Calculated properties

At the r2SCAN+rVV10 level, NiIn2Se4 (P-3m1) shows a bulk modulus B0 of 36 GPa.
At the r2SCAN meta-GGA level, ZnCuAgGeTe₄ (I-4) shows a computed electronic band gap of 0.0 eV.
According to r2SCAN meta-GGA, iron cobalt silicide (Fe₂Co₃Si) (P-3m1) has an RMS Fermi velocity vF,rms of 7.64 10⁵ m/s, a plasma frequency ωp along a of 5.84 eV, an ωp,b of 5.84 eV and a plasma frequency along the c axis of 4.93 eV.
According to r2SCAN+rVV10, the (010) surface of potassium indium antimonide (K₃InSb₂) (Ibam) has an ionization potential of 2.9 eV.